HSE06 hybrid DFT gives substitutional F at the O site in low-density amorphous InGaZnO4 (ρ = 5.24 g/cm³) (Fermi level at the conduction band minimum, against ½F2 and ½O2) (remark: a learned potential made the glass; not checked against measurements; some of its traps are shallow in r2SCAN, and may ionise in a larger cell) a σ(E_f) over sites, q = -1 of 0.38 eV.